First-principles data

PBEsol+DMFT run on CaMgCo4 intermetallic (space group F-43m, #216) finished: largest long-lived d-shell local moment in the paramagnetic state = 0.689 μ_B, largest instantaneous d-shell magnetic moment = 1.515 μ_B, m*/m_band = 2.371
r²SCAN run on VRhCoIr intermetallic (space group Pmmm, #47) finished: largest Co–ligand distance in the first coordination shell = 2.654 Å
PBEsol+SOC run on Ce2HfN2S2 (space group I4/mmm, #139) finished: density of states within about 0.2 eV of the Fermi energy = 1.693 states/eV per atom, largest on-site spin moment = 0.837 μ_B, maximum magnitude of the site-projected orbital moment = 0.706 μ_B
r²SCAN run on AlAs2In2P (space group P-3m1, #164) finished: a-axis lattice constant = 3.870 Å, c-axis length = 9.553 Å, D_calc = 5.862 g/cc, average distance from each atom to its closest neighbor = 2.686 Å